Simulation summary

CsNa₂P₂Rb₃ (No. 156) by SevenNet-l3i5 (machine-learned potential) -> G_VRH 8.48 GPa, modulus of elasticity (Hill average) 21.47 GPa, max. Γ phonon freq. (computed cell) 173.2 1/cm, mixing energy relative to Rb₂NaP and Cs₂NaP in the P63/mmc structure 1.948 meV atom⁻¹, Hill-averaged Poisson ratio 0.267, longitudinal sound speed in the polycrystalline material 3.044 km s⁻¹